formula	space group	system	functional	result	expt.
tetragonal HfZn2Sb	I-4m2	-	MACE-MPA-0 (machine-learned potential)	lowest Γ-point phonon frequency excluding acoustic modes (imaginary reported as negative) 84.29 1/cm	-
Na4Cl3Br	Pm-3m	-	PET-MAD-S 1.6 (machine-learned potential)	formation energy -2.0 eV/atom	-
NaHS	I4/m	+1.2% biaxial strain in the (001) plane	DFT (r2SCAN)	strain-induced change in total energy 0.643 meV atom⁻¹; ⟨σ∥⟩ (tension positive) 0.471 GPa	-
cubic ScCu4In	F-43m	+1.6% uniaxial strain along [001]	PET-OMat-S (machine-learned potential)	lowest Γ-point phonon frequency excluding acoustic modes (imaginary reported as negative) 96.97 1/cm	-
AcCuTeO6	P312	+1.2% shear strain between [11-20] and [0001]	DFT (r2SCAN)	lowest Γ-point phonon frequency excluding acoustic modes (imaginary reported as negative) 95.70 1/cm	-
orthorhombic ScZr2ZnCu2Al3	Amm2	-	r2SCAN+D3(BJ)	density of electronic states g(E) within roughly 0.2 eV on either side of the Fermi level 0.339 states/eV per atom	-
HfB	Cmcm	on the lattice of NbB	hybrid DFT (HSE06)	calculated VBM–CBM gap 0.0 eV	unstrained HfB (cubic, Fm-3m): band gap 0 eV (a metal, no gap)
rhombohedral HgZn3STe3	R3m	-	r2SCAN+D3(BJ)-ATM	cell volume per atom 27 A^3/atom	-